DFT results

At the PET-OMat-S (machine-learned potential) level, CoPt2Ni in Cm, No. 8 (-1.5% [100] uniaxial strain, lateral dimensions fixed) shows an energy relative to the unstrained cell of 3.160 meV/atom and a uniaxial stress, positive in tension of -5.105 GPa.
At the DFT-PBE level, KCO2 in Pbam, No. 55 (shear strain of +3% between the [010] and [001] directions) shows an energy relative to the unstrained cell of 0.222 meV/atom and a shear stress of 0.157 GPa.
At the MACE-MPA-0 (machine-learned potential) level, SnGe2N4 in P21/m (-1.5% biaxial strain in the (100) plane) shows an energy relative to the unstrained cell of 5.006 meV/atom and a mean in-plane stress, positive in tension of -3.808 GPa.
At the PET-OMat-S (machine-learned potential) level, Zr6FeTe2 in P-62m, No. 189 ((0001) biaxial strain, ε = -1.5%) shows an energy relative to the unstrained cell of 3.258 meV/atom and a mean in-plane stress, positive in tension of -1.712 GPa.